Computed values

Crystal & Space group & Functional & Volume [Å³/atom] \\
\hline
CeCoGa intermetallic & Pnma, No. 62 & r2SCAN & 18 \\